Computed values

We ran RPBE on rescaled r2SCAN geometries on a single H atom inserted into amorphous Ti$_{42}$Si$_8$N$_{50}$ (one simulation cell, energetically preferred site, three Ti atoms at 1.91, 1.94 and 2.16 Å, ZPE neglected) (remark: not checked against measurements; a learned potential made the glass) and found that its energy of solution per solute atom at the most favorable site with respect to gas-phase H$_2$ is -0.51 eV.
We ran PBEsol on r2SCAN geometries on silicon in place of an tungsten atom in amorphous W$_{36}$Si$_{14}$N$_{50}$ (avg. over sites) (remark: not checked against measurements; a learned potential made the glass; some hops don't start from their lowest state; some hops end in hardly any well; the glass settled further at some sites; some hops differ from the host atom's; sites were chosen for an easy hop of the host's atom) and found that its activation energy of the vacancy hop relative to that of W itself (difference in barriers minus vacancy binding) is -0.96 eV.
We ran r2SCAN+rVV10 on (Ca, Zr)-codoped w-AlN with Ca on 16.7% and Zr on 16.7% of cation sites (film orientation (0001), 0% biaxial strain, Al$_{32}$Ca$_8$Zr$_8$N$_{48}$ simulation cell, one quasi-random structure) and found that its average Born dynamical charge of N transverse to the c axis is -2.75 e and its Z*$_{33}$(N), mean, with axis 3 along c is -2.87 e.
When the aluminum-lithium pair (Al$_\text{Zn}$–Li$_\text{Zn}$) in IGZO in P2/m (ordered cations, ground-state configuration in each charge state) is calculated with DD-r2SCAN (remark: not checked against measurements), the algebraically smallest eigenvalue of P$_{ij}$, the elastic dipole tensor, in the 0 charge state (positive if the crystal expands) is -10.5 eV, the middle principal value of the elastic dipole tensor P$_{ij}$ at q = 0 (positive = expands the crystal) is -9.1 eV and the largest principal value of the elastic dipole tensor in charge state 0 (positive for lattice expansion) is -8.1 eV.
We ran LDA on wurtzite ZnO with Si on 4.17% of the cation sites and compensating vacancies on 4.17% of the cation sites (stress-free, one quasi-random Zn44Si2O48 cell) (remark: not checked against measurements) and found that its low-frequency dielectric constant for E ⊥ c, clamped cell is 9.31 and its static dielectric tensor component ε$_{33}$ at fixed strain is 10.35.
We ran rev-vdW-DF2 on r2SCAN+rVV10 geometries on one In atom on free-standing monolayer 1T-HfSe2 with two Se vacancies, one in each face and as close as they can be (remark: not checked against measurements; may not be converged; the empty opening is metastable) and found that its through-sheet diffusion barrier from where the atom lands is 0.83 eV.
We ran LAK on r2SCAN geometries on an In atom (bonded to 5 O and 1 H; to 6 O without the defect; 1.88 Å from the defect) at interstitial H (charge -1; as H on metal; nearest metals Zn at 1.8 Å, In at 1.9 Å, Zn at 2.5 Å, In at 2.7 Å and Ga at 3.3 Å) in amorphous 3:1:2 indium-gallium-zinc oxide (remark: such values missed their lab check, which had only other elements; a learned potential made the glass; usually not the lowest form at this charge; includes a lasting rearrangement of the glass) and found that its ¹¹⁵In quadrupolar coupling constant C_Q is 151 MHz.
When a surface Mo atom (bonded to 10 Mo, and to Cl and Sn of the adsorbate; 0.1 Å above the adsorbate-free surface's top heavy atom; one of 3 alike) beside reacted SnCl4 (split into Sn (on Mo) and 4 × Cl (on Mo)) on uncovered (110) face of molybdenum (adsorbate coverage of 0.89 per nm²) is calculated with RPBE ΔSCF on r2SCAN+rVV10 geometries (remark: its lab check passed, but had no case like this; other products may be lower), the Mo 3d5/2 binding energy (referenced to the Fermi level, calibrated to one measured line) is 227.80 eV and the Mo 3d5/2 core-level shift with respect to the substrate line is -0.09 eV.
We ran HSE06 on r2SCAN geometries on a Zn atom (bonded to 4 O; 3.06 Å from the defect) at interstitial H (charge -1; as H on metal; nearest metals In at 1.8 Å, Ga at 2.2 Å, Ga at 2.7 Å, Zn at 3.1 Å and In at 3.1 Å) in amorphous 1:2:1 indium-gallium-zinc oxide (remark: such values missed their lab check; a learned potential made the glass; usually not the lowest form at this charge) and found that its ⁶⁷Zn NQCC (C_Q) is 24.3 MHz.
We ran r2SCAN on an O atom (bonded to 2 Ga; to 3 Ga without the defect; 3.13 Å from the defect) at an O vacancy (charge 0; the missing O was bonded to 3 Ga; nearest metals Ga at 1.6 Å, Ga at 1.6 Å, Ga at 1.9 Å, Ga at 3.4 Å and Ga at 3.5 Å) in amorphous Ga2O3 (remark: not checked against measurements; a learned potential made the glass; with the core hole its sign may differ) and found that its O 1s binding energy shift in the initial-state approximation, relative to the O mean in the pristine film is -0.67 eV and its defect-induced initial-state shift in the O 1s binding energy of the same atom is -0.34 eV.
When CuPt$_7$ in Fm-3m (Fuchs–Sondheimer p = 0, no grain-boundary scattering, averaged over orientations) is calculated with r2SCAN + spin-orbit coupling + a Boltzmann size-effect model (remark: not checked against measurements; its bulk resistivity comes from a calculation that missed its lab check), the resistivity at 295 K for a film thickness of 5 nm is 19.7 μΩ·cm, the resistivity at 295 K for a film thickness of 10 nm is 16.5 μΩ·cm, the resistivity at 295 K for a film thickness of 20 nm is 14.9 μΩ·cm and the resistivity at 295 K for a film thickness of 50 nm is 14.0 μΩ·cm.
We ran B2GP-PLYP-D3(BJ)//ωB97X-D3(BJ) on ZrCl$_3$(OH$_2$)⁺ formation from gas-phase ZrCl$_4$(OH$_2$) (e⁻ + ZrCl$_4$(OH$_2$) → ZrCl$_3$(OH$_2$)⁺ + Cl + 2e⁻) (remark: not checked against measurements) and found that its thermochemical threshold E$_{th}$(0 K) is 11.16 eV.